Simulation summary

## Ti3SnO7 (P21/m)
HSE06 results
calculated smallest direct band-gap energy E_g,dir: 2.70 eV
calculated E_g^SOC: 2.53 eV

## BHg2Rh2 (No. 63)
HSE06 results
calculated energy band gap: 0.00 eV

## MgAl(HPO4)(PO4)·2H2O (No. 4)
r²SCAN results
bulk modulus: 44 GPa

## SrCeO3 (Pnma)
HSE06 results
mean atomic volume: 15.8 Å³/atom

## HfGaGe (Cmcm), (131) surface
r²SCAN results
work function Φ: 4.05 eV

## HfNTa (No. 129), Co interstitial
r²SCAN results
binding energy of a single interstitial Co atom: -4.65 eV
effective volume of one added cobalt atom: 17.3 Å^3
change in total cell magnetisation on addition of one cobalt atom: 0.00 Bohr magnetons

## perovskite lanthanum titanium trioxide (101) (No. 62)
r2SCAN+rVV10 results
surface energy per unit area: 1.57 J m-2

## Mo11O48TeZn12 (No. 5)
r2SCANh results
magnetic moment: 0.00 μ_B/atom

## CuInTi2 (110) (No. 123)
r2SCAN+rVV10 results
work function Φ: 4.05 eV

## Cd8Hg7S8Se8W (No. 1)
r2SCAN+rVV10 results
bulk modulus: 54 GPa

## PbSn3 (100) (No. 115)
r²SCAN results
surface energy per unit area: 0.60 J m-2

## CsN2Ta (No. 122)
G0W0 from r2SCAN (with r2SCAN's spin-orbit coupling added) results
calculated minimum direct band gap (G0W0+SOC): 3.45 eV
calculated minimum direct gap minus fundamental gap from G0W0 with spin-orbit coupling: 0.05 eV

## Hf4NbN5 (R-3m), (01-12) surface
r²SCAN results
work function Φ: 2.83 eV

## Hf2InN (No. 194)
r²SCAN results
bulk modulus: 156 GPa

## Al7CuSr2 (No. 115)
revTPSS results
magnetic moment: 0.00 μ_B/atom

## SeTi2 (No. 58)
PBEsol results
magnetic moment: 0.00 μ_B/atom

## CCr3Mo3 (No. 227)
PBEsol results
formation energy per atom: -0.04 eV per atom

## Ba2S4Sn (No. 14), missing S atom
the study of a defect in DD-RSH-CAM (with r2SCAN's lattice and size correction) results
deepest defect level from the nearest band edge (DD-RSH-CAM): 1.76 eV
anion-vacancy donor transition level below E_C calculated with DD-RSH-CAM: 2.05 eV

## V5GeSi2 (I4/mcm)
PBEsol results
mean atomic volume: 13.1 Å³/atom

## Ni6SnTe2 (No. 107)
r²SCAN results
density: 8.86 g/cm^3
formation energy with respect to competing phases: 38 meV per atom
cohesive energy of the solid: 4.11 eV per atom
density of states at the Fermi energy: 0.56 per eV per atom

## InNZr2 MAX phase (0001), slab: large
the study of adsorption in BEEF-vdW (on RPBE's structures) results
σ(E_ads) of CO from the BEEF-vdW ensemble: 0.28 eV

## Cd7MgTe8 (331) (No. 216)
r2SCAN+rVV10 results
surface energy per unit area: 0.48 J m-2

## Zr2TaTe6 (C2/m)
r2SCAN+rVV10 results
formation energy per atom: -0.81 eV per atom

## Cu3Te3Y (No. 148)
r2SCAN+rVV10 results
formation energy per atom: -0.60 eV per atom